Calculated properties

According to DFT (r2SCAN), Ti2IrIn (P4/mmm) has a D(EF) of 0.83 per eV per atom.

According to DFT (r2SCAN), tetragonal Ba2Ag4SbAs3 (P-4m2) has an EFG tensor eigenvalue Vzz for Ba of 2.75 ×10²¹ V/m², a quadrupole asymmetry parameter for barium of 0.21, a magnitude of the Ba quadrupole coupling constant of 15.7 MHz, a highest-frequency Ba NQR line of 7.91 MHz, an EFG tensor eigenvalue Vzz for Sb of -31.7 ×10²¹ V/m² and a quadrupole asymmetry parameter for antimony of 0.00.

According to hybrid DFT (HSE06), GeHF5 (Cc) has a calculated E_gap of 7.94 eV.

According to DFT (r2SCAN), rhombohedral AuZn2Sn4 (R-3m) has an Au 5d electron count per atom (filled states) of 9.6, an Au 5d-band center vs. EF (occupied states) of -5.45 eV, a Zn 3d electron count per atom (filled states) of 10, a Zn 3d-band center vs. EF (occupied states) of -7.87 eV, a Sn 5s electron count per atom (filled states) of 1.7 and a Sn 5s-band center vs. EF (occupied states) of -7.02 eV.

At the DFT (r2SCAN) level, rhombohedral Ti4CN3 (R-3m) shows an unscreened free-electron (Drude) plasma energy of 6.32 eV, an unscreened plasma energy (minimum over polarisation directions) of 5.56 eV, a lowest plasmon energy ħω_pl of 12.52 eV, a plasmonic quality factor −ε1/ε2 at 633 nm of 0.65, a fraction of incident sunlight absorbed by an opaque specimen of 36 % and a daylight transmission at 10 nm thickness of 61 %.

According to DFT (r2SCAN), tetragonal NaMgP (P4/nmm) has a me* (∥ ab) of 0.40 mₑ and an electron mass parallel to the c-axis of 0.41 mₑ.

At the DFT (r2SCAN) level, hexagonal SrGaGe (P63/mmc) shows a D(EF) of 0.33 per eV per atom.

At the hybrid DFT (HSE06) level, monoclinic ZrSnO4 (C2/c) shows a calculated Eg^dir of 5.22 eV, a calculated Eg (with SOC) of 5.08 eV and a calculated Eg^dir (with SOC) of 5.21 eV.

According to r²SCAN+rVV10, triclinic C16H14MnN3O4 (P-1) has an electron DOS mass mde of 7.0 mₑ, an effective density of states in the conduction band at room temperature of 4.6e+20 cm^-3, a splitting between the lowest and second-lowest conduction bands of 0.03 eV, an effective mass (holes) of 14 mₑ, a density of states effective mass of holes of 12 mₑ and an effective valence band density of states (300 K) of 9.8e+20 cm^-3.

At the hybrid DFT (HSE06) level, monoclinic TlHgInCl2 (P21/m) shows a calculated Eg^dir of 1.78 eV, a calculated Eg (with SOC) of 1.34 eV and a calculated Eg^dir (with SOC) of 1.71 eV.

According to DFT (r2SCAN), ScMg2Rh (P4mm) has an EFG tensor eigenvalue Vzz for Sc of 1.10 ×10²¹ V/m², a quadrupole asymmetry parameter for scandium of 0.00, a magnitude of the Sc quadrupole coupling constant of 5.87 MHz, a highest-frequency Sc NQR line of 1.26 MHz, an EFG tensor eigenvalue Vzz for Rh of 0.51 ×10²¹ V/m² and a quadrupole asymmetry parameter for rhodium of 0.00.

At the DFT (r2SCAN) level, BaCm2Si2S8 (Cc) shows a volume of 24.6 Å^3/atom.

At the DFT (r2SCAN) level, orthorhombic Hf2Sn (Pnma) shows an EFG tensor eigenvalue Vzz for Sn of 7.06 ×10²¹ V/m² and a quadrupole asymmetry parameter for tin of 0.42.

According to DFT (r2SCAN), orthorhombic Pd9Si2 (Pnma) has a Pd 4d contribution to N(EF) in states per eV per Pd atom of 0.33 and a Si 3p contribution to N(EF) in states per eV per Si atom of 0.31.

According to DFT (r2SCAN), MoMnP (P-62m) has a Mo 4d electron count per atom (filled states) of 5.5, a Mo 4d-band center vs. EF (occupied states) of -3.10 eV, a Mn 3d electron count per atom (filled states) of 5.8, a Mn 3d-band center vs. EF (occupied states) of -2.60 eV, a P 3p electron count per atom (filled states) of 3.6 and a P 3p-band center vs. EF (occupied states) of -5.69 eV.

At the DFT (r2SCAN) level, Sr2Ti2SbAsOF2 (I4mm) shows an electron DOS mass mde of 1.0 mₑ, an effective density of states in the conduction band at room temperature of 2.5e+19 cm^-3, a CB1–CB2 separation within the CBM spin channel of 0.29 eV, an effective mass (holes) of 0.42 mₑ, a density of states effective mass of holes of 1.6 mₑ and an effective valence band density of states (300 K) of 5.2e+19 cm^-3.

At the DFT (r2SCAN) level, CaAsP (Pm) shows a shear modulus of 35.8 GPa, a Young's modulus of elasticity of 88.4 GPa, a Poisson ratio (ν) of 0.23, a D_calc of 3.71 g cm⁻³, a bulk modulus of 53.5 GPa and a universal anisotropic index of 0.44.

At the DFT (r2SCAN) level, Fe4RuIr5 (P4/mmm) shows an average Bader charge of Fe of 0.74 e, an average Bader charge of Ru of 0.30 e and an average Bader charge of Ir of -0.65 e.

At the DFT (r2SCAN) level, orthorhombic Y4Au3Al (Pmm2) shows a formation energy from the elements of -0.81 eV atom⁻¹.

According to DFT (r2SCAN), CaAuZn2Al (Imm2) has a D(EF) of 0.45 per eV per atom.

At the DFT (r2SCAN) level, orthorhombic VFeAs2 (Pmn21) shows an average atomic basin volume of vanadium from Bader analysis of 10.1 Å^3, an average atomic basin volume of iron from Bader analysis of 11.4 Å^3 and an average atomic basin volume of arsenic from Bader analysis of 19.1 Å^3.

According to r²SCAN+rVV10 shifted to the HSE06 gap, monoclinic RbLiBaCl4 (P21/m) has a threshold energy for direct absorption of 1 per micrometer of 6.73 eV, a calculated absorption onset energy minus bandgap of 0.35 eV, a threshold energy for direct absorption of 10 per micrometer of 7.40 eV, a linear absorption coefficient (direct transitions, 589 nm) of 0.00 per μm and an ideal solar cell efficiency η (thickness L = 0.5 μm, direct absorption) of 0.0 %.

According to DFT (r2SCAN), tetragonal Fe2AgAl3 (P4/mmm) has a net magnetization of 0.00 Bohr magnetons per atom.

According to DFT (r2SCAN), orthorhombic ReAl6 (Cmcm) has a volume of 16.0 Å^3/atom.